{"compound": "orthorhombic CsTl₄Cl₅", "space_group": "Immm", "method": "r²SCAN+SOC", "valence spin splitting [meV]": 0.00, "valence spin splitting coefficient α [eV Å]": 0.00, "conduction spin splitting [meV]": 0.00, "conduction spin splitting coefficient α [eV Å]": 0.00}
{"compound": "monoclinic La₂In₂Sn", "space_group": "C2/m", "method": "r2SCAN meta-GGA", "states at the Fermi level [per eV per atom]": 0.17}